Computed values

Q: What does DD-RSH-CAM give for rhombohedral Ba₃W₂O₉ (R3̄c)?
A: The theoretical widest band gap in the vicinity of the Fermi level is 6.525 eV and the theoretical energy separation between the highest filled and lowest empty states is 6.525 eV.

Task: estimate the PBEsol result for tetragonal Mn₄NiPd₃ (I4/mmm) (remark: not the ground state).
Answer: calculated density 8.982 g/cm³, average distance from each atom to its closest neighbor 2.632 angstrom, lattice parameter a 5.747 angstrom, unit-cell edge length c 6.690 angstrom, average distance d_avg from Pd to the 12 nearest atoms 2.712 angstrom and average distance d_avg from Ni to the 12 nearest atoms 2.712 angstrom

Q: What does PBEsol give for the (001) surface of Cs2HgBr (Cmcm) (7.7 Å film)?
A: The work function is 2.03 eV.

Q: What does rev-vdW-DF2 give for monoclinic Cu₂CdSiSe₃Te (Cm) (remark: doubtful: the gap is so narrow that the bands may be inverted)?
A: The conduction-band effective mass is 0.06 mₑ.

Task: estimate the r2SCAN result for trigonal KLiRhF₆ (P312).
Answer: lattice parameter a 5.195 angstrom, unit-cell edge length c 5.829 angstrom, calculated density 3.206 g/cm³, average distance from each atom to its closest neighbor 2.012 angstrom and shortest interatomic distance 1.919 angstrom

Q: What does r2SCAN give for C substituting for N (next to 3 Ta and 3 V) in Ta2NbVN4 (P-6m2) (1 in 16)?
A: The lattice parameter a is 2.909 angstrom, the unit-cell edge length c is 11.27 angstrom, the ⟨dNN⟩ (dopant site, 6-fold coordination) is 2.165 angstrom and the atomic volume change ΔΩ/Ω0 is 0.342 %.

Q: What does LDA give for Y2Pd5Si2 (P4/mmm)?
A: The density of states within about 0.4 eV of the Fermi energy is 0.342 states/eV per atom.

Q: What does PET-OMat-S (machine-learned potential) give for As_P in trigonal Y₂Pd₆P₃ (P31m) (1 in 9)?
A: The substitution energy is 0.51 eV.

Q: What does r2SCAN+D4+SOC give for orthorhombic Cd₂ZnS₂Te (Imm2) (remark: doubtful: it includes the strain energy of another functional's geometry)?
A: The E_form is -0.73 eV/atom.

Q: What does LDA give for the (100) surface of tetragonal BaScSi (P4/nmm) (11.9 Å film)?
A: The work function is 3.04 eV.

Q: What does r2SCAN+D3(BJ)-ATM give for the (110) surface of YAu8Al2 (C2/m) (12.1 Å film)?
A: The theoretical band gap is 0.00 eV.

Task: estimate the r2SCAN result for a sheet of PbSnS2 (P21/c) (1 layer).
Answer: VBM depth below vacuum 4.68 eV

Task: estimate the PBEsol result for orthorhombic CsCuS (Cmcm) (remark: doubtful).
Answer: orientationally averaged effective hole mass (harmonic average) 0.515 mₑ

Task: estimate the HSE06 result for neutral Vac_Zn (site 1 of 2) in tetragonal MgAgZn₂ (I4̄m2) (32-atom cell) (remark: doubtful).
Answer: density of states within about 0.4 eV of the Fermi energy 0.221 states/eV per atom

Q: What does r2SCAN give for orthorhombic Fe₅Ni₆Cu (Cmmm)?
A: The E_form is -0.07 eV/atom.

Task: estimate the HSE06 result for neutral Oᵢ in trigonal CsLiZrF₆ (P312) (27-atom cell, from the pure elements) (remark: doubtful: it includes the strain energy of another functional's geometry).
Answer: energy of formation 2.67 eV

Q: What does PBEsol give for the (101̄1) surface of rhombohedral Co₄Cu (R3̄m) (4.2 Å film)?
A: The average distance from each atom to its closest neighbor is 2.319 angstrom, the film thickness (nucleus to nucleus) is 3.252 angstrom and the shortest interatomic distance is 2.277 angstrom.

Q: What does PET-MAD-S 1.6 (machine-learned potential) give for tetragonal BaPd₂Sn₂ (P4/nmm)?
A: The volume is 24.6 Å³/atom.

Q: What does LDA give for neutral Vac_Se (site 3 of 3) in monoclinic ordered ZrSe₁.₅Te₀.₅ (C2/m) (36-atom cell, from the pure elements) (remark: doubtful: it includes the strain energy of another functional's geometry)?
A: The energy of formation is 2.79 eV.

Q: What does PBEsol+SOC give for Cr substituting for Ge in α-GeTe (R3m) (6.25% Cr)?
A: The net spin magnetic moment per cell is 4.011 μ_B, the largest on-site spin moment is 3.663 μ_B and the maximum absolute site-resolved orbital moment m_orb is 0.011 μ_B.

Q: What does HSE06 give for a thin film exposing the (110) face of Ta₃Nb₄Rh (about 9 Å thick)?
A: The theoretical band gap is 0.00 eV.

Task: estimate the PET-OMat-S (machine-learned potential) result for the (110) surface of ZnSnBi2 (I-42d) (4.6 Å film).
Answer: surface energy σ 0.29 J/m2

Q: What does HISS give for tetragonal Mg₃BN₃ (P4/mmm)?
A: The theoretical band gap is 1.93 eV.

Task: estimate the PBEsol result for Ga_Zn in rhombohedral K₄ZnSb₂ (R3̄m) (1 in 4).
Answer: net spin magnetic moment per cell 0.926 μ_B and largest on-site spin moment 0.074 μ_B